Computed values

crystal & space group & case & theory & remark & result \\
\hline
gallium tantalate (GaTaO$_{4}$) & C2/m & conduction electrons & r²SCAN+SOC & - & Seebeck coefficient S at T = 600 K and doping concentration 1e+18 cm⁻³ -675 uV/K; Seebeck coefficient S at T = 600 K and doping concentration 1e+19 cm⁻³ -477 uV/K; Seebeck coefficient S at T = 600 K and doping concentration 1e+20 cm⁻³ -282 uV/K; Seebeck coefficient S at T = 600 K and doping concentration 1e+21 cm⁻³ -112 uV/K \\
ordered Ga$_{0.75}$Al$_{0.25}$N & Cm & p-type transport & HSE06+SOC & - & Seebeck coefficient S at T = 600 K and doping concentration 1e+18 cm⁻³ 727 uV/K; Seebeck coefficient S at T = 600 K and doping concentration 1e+19 cm⁻³ 529 uV/K; Seebeck coefficient S at T = 600 K and doping concentration 1e+20 cm⁻³ 333 uV/K; Seebeck coefficient S at T = 600 K and doping concentration 1e+21 cm⁻³ 152 uV/K \\
magnesium germanium nitride (MgGeN$_{2}$) & I-42d & conduction electrons & HSE06+SOC & - & Seebeck coefficient S at T = 600 K and doping concentration 1e+18 cm⁻³ -408 uV/K; Seebeck coefficient S at T = 600 K and doping concentration 1e+19 cm⁻³ -218 uV/K; Seebeck coefficient S at T = 600 K and doping concentration 1e+20 cm⁻³ -73 uV/K \\
BaSrZnP2 & Cmc21 & holes & HSE06+SOC & - & Seebeck coefficient S at T = 600 K and doping concentration 1e+18 cm⁻³ 574 uV/K; Seebeck coefficient S at T = 600 K and doping concentration 1e+19 cm⁻³ 380 uV/K; Seebeck coefficient S at T = 600 K and doping concentration 1e+20 cm⁻³ 213 uV/K; Seebeck coefficient S at T = 600 K and doping concentration 1e+21 cm⁻³ 84 uV/K \\
SrBi$_{2}$ZrO$_{6}$ & R3 & p-type transport & r²SCAN+SOC & The holes are so heavy that they may hop rather than move in bands, which the calculation assumes & Seebeck coefficient S at T = 600 K and doping concentration 1e+18 cm⁻³ 796 uV/K; Seebeck coefficient S at T = 600 K and doping concentration 1e+19 cm⁻³ 597 uV/K; Seebeck coefficient S at T = 600 K and doping concentration 1e+20 cm⁻³ 398 uV/K; Seebeck coefficient S at T = 600 K and doping concentration 1e+21 cm⁻³ 195 uV/K \\
Sm2(CN2)3 & C2/m & holes & r²SCAN+SOC & - & Seebeck coefficient S at T = 600 K and doping concentration 1e+18 cm⁻³ 730 uV/K; Seebeck coefficient S at T = 600 K and doping concentration 1e+19 cm⁻³ 532 uV/K; Seebeck coefficient S at T = 600 K and doping concentration 1e+20 cm⁻³ 335 uV/K; Seebeck coefficient S at T = 600 K and doping concentration 1e+21 cm⁻³ 151 uV/K \\
CaB2O4 & Pbcn & electrons & HSE06+SOC & - & Seebeck coefficient S at T = 600 K and doping concentration 1e+18 cm⁻³ -504 uV/K; Seebeck coefficient S at T = 600 K and doping concentration 1e+19 cm⁻³ -308 uV/K; Seebeck coefficient S at T = 600 K and doping concentration 1e+20 cm⁻³ -132 uV/K \\
antiperovskite Ca$_{3}$BiN & Pm-3m & conduction electrons & HSE06+SOC & - & Seebeck coefficient S at T = 600 K and doping concentration 1e+18 cm⁻³ -495 uV/K; Seebeck coefficient S at T = 600 K and doping concentration 1e+19 cm⁻³ -304 uV/K; Seebeck coefficient S at T = 600 K and doping concentration 1e+20 cm⁻³ -136 uV/K \\
Hg$_{2}$ZnSe$_{3}$ & Cc & p-type transport & r²SCAN+SOC & The undoped crystal's own electrons and holes change the coefficient by 10 μV/K or more up to 10¹⁹ per cm³ at 300 K, up to 10²⁰ at 600 K and up to 10²⁰ at 900 K, and the second set's often at heavier doping and lower temperature too. Those values, of which some even have their sign reversed, hang on the gap, and on giving electrons and holes the same relaxation time. r2SCAN usually makes a gap too narrow. HSE06 gives these bands a gap of 0.47 eV & Seebeck coefficient S at T = 600 K and doping concentration 1e+18 cm⁻³ -62 uV/K; Seebeck coefficient S at T = 600 K and doping concentration 1e+19 cm⁻³ 92 uV/K; Seebeck coefficient S at T = 600 K and doping concentration 1e+20 cm⁻³ 208 uV/K; Seebeck coefficient S at T = 600 K and doping concentration 1e+21 cm⁻³ 90 uV/K \\
BaSr$_{2}$O$_{3}$ & Immm & conduction electrons & r²SCAN+SOC & - & Seebeck coefficient S at T = 600 K and doping concentration 1e+18 cm⁻³ -602 uV/K; Seebeck coefficient S at T = 600 K and doping concentration 1e+19 cm⁻³ -405 uV/K; Seebeck coefficient S at T = 600 K and doping concentration 1e+20 cm⁻³ -217 uV/K; Seebeck coefficient S at T = 600 K and doping concentration 1e+21 cm⁻³ -69 uV/K \\
Y$_{3}$Ga$_{5}$TiO$_{14}$ & P321 & conduction electrons & r²SCAN+SOC & - & Seebeck coefficient S at T = 600 K and doping concentration 1e+18 cm⁻³ -722 uV/K; Seebeck coefficient S at T = 600 K and doping concentration 1e+19 cm⁻³ -523 uV/K; Seebeck coefficient S at T = 600 K and doping concentration 1e+20 cm⁻³ -324 uV/K; Seebeck coefficient S at T = 600 K and doping concentration 1e+21 cm⁻³ -116 uV/K \\
ZnAl$_{2}$SeS$_{3}$ & P1 & conduction electrons & r²SCAN+SOC & - & Seebeck coefficient S at T = 600 K and doping concentration 1e+18 cm⁻³ -521 uV/K; Seebeck coefficient S at T = 600 K and doping concentration 1e+19 cm⁻³ -328 uV/K; Seebeck coefficient S at T = 600 K and doping concentration 1e+20 cm⁻³ -173 uV/K; Seebeck coefficient S at T = 600 K and doping concentration 1e+21 cm⁻³ -70 uV/K \\